We ran HSE06 hybrid DFT on Cu$_{3}$Cr$_{4}$Te$_{8}$ [Imm2, #44] and found that its theoretical VBM–CBM gap is 0.00 eV.